Simulation summary

Within DFT (PBEsol), monoclinic K2LuGaO4 [P2/m] is found to have a formation energy from the elements of -2.2 eV/atom.